Simulation summary

crystal; space group; system; theory; remark; result
baddeleyite-type HfO₂; -; F on the O site adjacent to an interstitial H atom, O site with Hf coordination number 3 and average bond distance 2.08 Å, supercell moment 1 μB for charge +1, 0 μB for charge 0, metastable atomic arrangement for charge +1; DD-r2SCAN; one charge is never the lowest (negative U); "E(+/0) - E_VBM 2.69 eV; E_CBM - E(+/0) 3.89 eV"
zinc blende GeSi; -; Nb on the Si site; HSE06; less sure for a partly filled d or f shell; "E(0/-) - E_VBM 0.49 eV; E_CBM - E(0/-) 0.60 eV"
O-site N in amorphous In-Zn mixed oxide ([In]:[Zn] = 1:2); -; site: O, original bonds: O–Zn 1.86 Å, O–Zn 1.90 Å, O–Zn 1.90 Å; HSE06; "a learned potential made the glass; not checked against measurements, and a related check on crystals missed; one site in one model"; E(+/-) - E_VBM 1.83 eV
ZnGaInO₄; P2/m; Mg on the Zn site adjacent to the O self-interstitial, cation-ordered structure, lowest-energy configuration for each charge state; HSE06; "the pair may not be bound; not checked against measurements"; "E(0/2-) - E_VBM 2.68 eV; pressure coefficient of the (0/-2) charge transition level with respect to the valence band edge -9 meV/GPa; linear pressure coefficient of E_CBM − ε(0/-2) 32 meV/GPa"